First-principles data

interstitial O in a-InGaZnO4 at a reduced density of 4.75 g/cm³ (at a site where it rests at charge 0 as a peroxide ion, with O bonded to Ga at 1.91 Å, Zn at 2.03 Å, and O bonded to Ga at 1.89 Å, Zn at 2.20 Å, Fermi level at the conduction band minimum, against ½O2) was studied in HSE06 (relaxed in HSE06) (remark: a learned potential made the glass; not checked against measurements, and a related check on crystals missed; one site in one model; a lower form of another sort isn't counted), where its defect formation energy, q = -1 equals 0.44 eV.

CH3CH2C adsorbed on Ru(0001) was studied in optB88-vdW//rev-vdW-DF2 (remark: the same calculation in rev-vdW-DF2 missed its lab check), where its ΔE_f [CH4(g)/H2(g) reference] equals 1.35 eV.